formula	symmetry	method	remark	CBM effective mass [m_0]
ordered Sc0.5In0.5N	C2/m	r2SCAN	-	0.48
K2AcScSe4	P2/m	PBEsol	doubtful	0.67
Ba4Sr2Se3Te3	P-1	PBEsol	doubtful	0.37
SrAg2Se2	P-3m1	PBEsol+SOC	doubtful: the gap is so narrow that the bands may be inverted	0.06
Zn2HfO4	Imma	HISS	-	0.36
KSrTlCl6	P312	PBEsol	-	0.87
ordered In0.4Ga0.6N	I-4m2	r2SCAN	-	0.10
Pb2ZnO2Br2	C2/m	BEEF-vdW	-	0.50
SrCaAuSb	F-43m	rSCAN	-	0.16
CsRbCa2Bi2	P4mm	r2SCAN	-	0.19
Mg4ZnSe2Te3	R3m	r2SCAN	-	0.21
LiAgIn2Se4	I-4	PBEsol	-	0.11